DFT results

* Cu3SbTe4 [No. 121], substitutional Zn impurity at the Cu site (site 2 of 2), 1 in 12: MS1 (remark: doubtful: it includes the strain energy of another functional's geometry) substitution energy -0.4 eV
* HfSSe [C2/m], sheet, 3 layers: r2SCAN+D3(BJ) mean electron mass 0.38 m_e
* Ba2Pb4HfO8 [No. 139]: hybrid DFT (HSE06) density 8.289 g/cm³, mean distance to the nearest neighbour 2.375 Å, lattice constant a 7.349 Å, lattice constant c 10.46 Å, mean distance from Ba to its 6 nearest neighbours 2.635 Å, mean distance from Pb to its 6 nearest neighbours 2.633 Å
* Ca2MgRuO6 [No. 12], substitutional Sr impurity at the Mg site, 1 in 4: DFT (r2SCAN) density of states within about 0.4 eV of the Fermi level 0.295 states/eV per atom, spin polarisation near the Fermi level 98.38 %, net spin moment of the cell 8 μB, largest spin moment on one atom 1.216 μB
* Fe15GaGe4 [P4/mmm], Si substituting for Ge (site 2 of 2), 12.5% Si: DFT (r2SCAN) density of states within about 0.4 eV of the Fermi level 0.467 states/eV per atom, spin polarisation near the Fermi level -4.62 %, net spin moment of the cell 76.36 μB, largest spin moment on one atom 2.730 μB
* CaV2O6 (001) [No. 15], 11.1 Å film: hybrid DFT (HSE06) mean distance to the nearest neighbour 1.737 Å, distance between the film's outermost nuclei 10.76 Å, shortest distance between two atoms 1.618 Å
* Ta4Ru3Al (110) [No. 123], 8.5 Å film: HSEsol (remark: doubtful) density of states within about 0.2 eV of the Fermi level 0.360 states/eV per atom
* FeCoZn [I4mm]: HISS density of states within about 0.2 eV of the Fermi level 0.205 states/eV per atom, spin polarisation near the Fermi level -1.32 %
* ordered Cd0.5Zn0.5Te (110) [No. 26], 11.5 Å film: PET-OMAD-S (machine-learned potential) surface energy 0.2 J/m2
* L10 VIr [P4/mmm], Au substituting for V, 1 in 16: r2SCAN+D3(BJ)-ATM substitution energy 1.7 eV
* TeSe2, S substituting for Se in a sheet, 1 in 24: SCAN+rVV10 ionization energy 5.9 eV
* Pt6Cu5Al [No. 65]: MACE-MPA-0 (machine-learned potential) lowest optical phonon at the zone centre (negative if imaginary) 73.40 cm⁻¹
* Tl2SnTe5 [No. 69], substitutional Bi impurity at the Te site (4-fold site), 1 in 20: WC (remark: doubtful: it includes the strain energy of another functional's geometry) substitution energy 0.0 eV
* CaMnFeGe2 (100) [No. 119], 5.8 Å film: hybrid DFT (HSE06) (remark: doubtful) work function 3.6 eV
* Li4IrO5 [No. 87]: DFT (PBEsol) density of states within about 0.2 eV of the Fermi level 0.514 states/eV per atom
* BaSrSnO4 [No. 63]: hybrid DFT (HSE06) computed band gap 4.5 eV